DFT results

Within DFT-r2SCAN, Rh on Be's site in wurtzite BeO in P63mc is found to have a d_min(Rh–O), q = +3 of 1.82 Å, a displacement of Rh from the lattice site in charge state +3 of 0.27 Å, a d_min(Rh–O), q = +2 of 1.87 Å, a displacement of Rh from the lattice site in charge state +2 of 0.29 Å, a d_min(Rh–O), q = +1 of 1.96 Å and a displacement of Rh from the lattice site in charge state +1 of 0.25 Å.